Simulation summary

tetragonal In3N6Sc2Y (I4mm, #107) was studied in DFT-LDA (remark: doubtful: it includes the strain energy of another functional's geometry), where its energy difference ΔE with respect to the P4mm arrangement having 40% dissimilar-atom pairs equals -5.535 meV/atom.